Simulation summary

Crystal	System	Functional	Remark	Result
polar o-ZrO2 with 6.25% of the cations replaced by Nd and 1.56% of the O sites left vacant as compensation	biaxially strained (+2%) (111) film, one Zr30Nd2O63 special quasi-random supercell, monodomain state, direction 1 the long axis and direction 3 the polar axis, with P measured from fluorite	r²SCAN+rVV10	not checked against measurements	d33,f along the film normal -0.91 pm/V
polar o-ZrO2 with 6.25% of the cations replaced by Ca and 3.12% of the O sites left vacant as compensation	biaxially strained (0%) (111) film, one Zr30Ca2O62 special quasi-random supercell, monodomain state, direction 1 the long axis and direction 3 the polar axis, with P measured from fluorite	r²SCAN+rVV10	not checked against measurements; the polar phase is strongly distorted	d33,f along the film normal 3.41 pm/V
ZrO2:Sn (Pca2₁, Sn on 6.25% of cation sites)	biaxially strained (+2%) (111) film, one Zr30Sn2O64 special quasi-random supercell, monodomain state, direction 1 the long axis and direction 3 the polar axis, with P measured from fluorite	DFT (PBEsol)	not checked against measurements	d33,f along the film normal -1.33 pm/V
polar orthorhombic (Pca21) HfO2 with La on 12.5% of the cation sites and Mo on 6.25% of the cation sites	stress-free, one quasi-random Hf26La4Mo2O64 cell, single domain, axis 1 the long one and 3 along the polarization as counted from fluorite	DFT (PBEsol)	not checked against measurements	effective thin-film piezoelectric constant d33,f, clamped in plane, along c -5.09 pm/V